Computed values

formula & symmetry & theory & result \\
\hline
TcTl$_3$Br$_7$ & Cm, #8 & r²SCAN+rVV10 & sizes of spin moments (with spin-orbit coupling, Tc) 2.12 μB \\
CoAuZn6 & P4/mmm & r²SCAN & sizes of spin moments (with spin-orbit coupling, Co) 1.51 μB \\
MnAc$_2$N$_4$ & P2$_1$/m, #11 & r²SCAN & sizes of spin moments (with spin-orbit coupling, Mn) 0.81 μB; net spin moment (with spin-orbit coupling) 1.00 μB per formula unit \\
VK$_2$Te$_3$ & P-1, #2 & r²SCAN+rVV10 & sizes of spin moments (with spin-orbit coupling, V) 0.89 μB \\
Bi$_2$AgCl$_8$ & P-1, #2 & r²SCAN+rVV10 & sizes of spin moments (with spin-orbit coupling, Ag) 0.36 μB \\
CoFr$_2$O$_3$ & Cmcm, #63 & r²SCAN+U & sizes of spin moments (with spin-orbit coupling, Co) 2.84 μB \\
PbU & I4$_1$/amd, #141 & r²SCAN & sizes of spin moments (with spin-orbit coupling, U) 2.63 μB \\
PuBiCs$_2$O$_6$ & Fm-3m, #225 & r²SCAN & sizes of spin moments (with spin-orbit coupling, Pu) 1.18 μB \\
TlCdCrF6 & Imma & r²SCAN+U & sizes of spin moments (with spin-orbit coupling, Cr) 2.39 μB \\
filled skutterudite Os$_4$CeAs$_{12}$ & - & r²SCAN & sizes of spin moments (with spin-orbit coupling, Ce) 0.61 μB \\
NpLa$_2$LiS$_6$ & P2$_1$/c, #14 & r²SCAN & sizes of spin moments (with spin-orbit coupling, Np) 2.12 μB \\
Mn$_3$V$_2$Ta & P4/mmm, #123 & r²SCAN & sizes of spin moments (with spin-orbit coupling, V) 1.95 μB; sizes of spin moments (with spin-orbit coupling, Mn) 2.76 μB \\
BiCrSe3 & P21/m & r²SCAN+rVV10 & sizes of spin moments (with spin-orbit coupling, Cr) 3.02 μB; net spin moment (with spin-orbit coupling) 2.98 μB per formula unit \\
Fe$_3$U$_2$Si$_5$ & Ibam, #72 & r²SCAN & sizes of spin moments (with spin-orbit coupling, U) 1.89 μB \\
Rb3CeY2Te6 & C2/m & r²SCAN+rVV10 & sizes of spin moments (with spin-orbit coupling, Ce) 1.03 μB; net spin moment (with spin-orbit coupling) 0.99 μB per formula unit \\
InTiZrHf & P4/nmm, #129 & r²SCAN & sizes of spin moments (with spin-orbit coupling, Ti) 0.53 μB \\
K2PbPuCl8 & P2/m & r²SCAN+U & sizes of spin moments (with spin-orbit coupling, Pu) 3.68 μB; net spin moment (with spin-orbit coupling) 3.86 μB per formula unit \\
UPtGe & Pnma & r²SCAN & sizes of spin moments (with spin-orbit coupling, U) 2.12 μB \\
PuAgCsBr$_5$ & C2/c, #15 & r²SCAN+rVV10 & sizes of spin moments (with spin-orbit coupling, Pu) 4.62 μB; net spin moment (with spin-orbit coupling) 4.85 μB per formula unit \\
B2 AuGd & - & r²SCAN & sizes of spin moments (with spin-orbit coupling, Gd) 7.15 μB \\
UPTe & I4/mmm, #139 & r²SCAN & sizes of spin moments (with spin-orbit coupling, U) 1.91 μB \\
Pd$_7$MnSb$_2$As$_2$ & I4/mmm, #139 & r²SCAN & sizes of spin moments (with spin-orbit coupling, Mn) 4.17 μB; net spin moment (with spin-orbit coupling) 4.25 μB per formula unit \\
TlCuI2Br6 & P-1 & r²SCAN+rVV10 & sizes of spin moments (with spin-orbit coupling, Cu) 0.37 μB \\
AuEuSrSb & F-43m, #216 & r²SCAN+rVV10 & sizes of spin moments (with spin-orbit coupling, Eu) 6.86 μB; net spin moment (with spin-orbit coupling) 6.97 μB per formula unit \\